DFT results

197Au Mössbauer spectroscopy of CsK₂Au₃As₂ (#166) was studied in r2SCAN+rVV10, where its quadrupole splitting (QS) at the Au site equals -4.81 mm/s, its principal component of the electric field gradient at the gold site equals -45.3 ×10²¹ V/m² and its electric field gradient asymmetry η at the gold nucleus equals 0.09.
Within r2SCAN, the 193Ir Mössbauer spectrum of Sc2IrCuGa4 (Amm2) is found to have a quadrupole splitting (QS) at the Ir site of 1.95 mm/s, a principal component of the electric field gradient at the iridium site of 12.6 ×10²¹ V/m² and an electric field gradient asymmetry η at the iridium nucleus of 0.18.
Within r2SCAN, 193Ir Mössbauer spectroscopy of MgNiIr₂ (#12) is found to have a quadrupole splitting (QS) at the Ir site of 0.98 mm/s, a principal component of the electric field gradient at the iridium site of 6.13 ×10²¹ V/m² and an electric field gradient asymmetry η at the iridium nucleus of 0.49.
The 193Ir Mössbauer spectrum of Ra3IrO6 (C2/m) was studied in r2SCAN, where its quadrupole splitting (QS) at the Ir site equals -0.33 mm/s, its principal component of the electric field gradient at the iridium site equals -2.10 ×10²¹ V/m² and its electric field gradient asymmetry η at the iridium nucleus equals 0.19.